* SrAg2Te2 (P-3m1), (10-11) surface, 14.2 Å film: PET-OMat-S (machine-learned potential) surface formation energy 0.15 J/m²
* U2Ni3Al (P63/mmc), (10-10) surface, 13.4 Å film: SevenNet-0 (machine-learned potential) surface formation energy 1.45 J/m²
* MgZrZn2 intermetallic (P4/mmm, No. 123), (110)-oriented surface, 10.9 Å thick: HSE06 (remark: doubtful: it includes the strain energy of another functional's geometry) surface formation energy 1.30 J/m²
* B20 CrGe(001) surface (P213, No. 198), 9.4 Å thick: PBEsol (remark: doubtful) surface formation energy 1.75 J/m²